Computed values

1. orthorhombic RbIn$_{3}$Br$_{4}$ (Cmmm): r²SCAN+rVV10 effective mass of holes in the b direction 0.31 m_e, hole effective mass along [001] 0.32 m_e, hole effective mass along the a axis 0.32 m_e
2. Sr(OH)Br·4H2O (P-1): r²SCAN+rVV10 hole effective mass m$_{h}$* at 9° from the (001) normal 1.7 m_e, hole effective mass at 9 degrees from the crystallographic a direction 17 m_e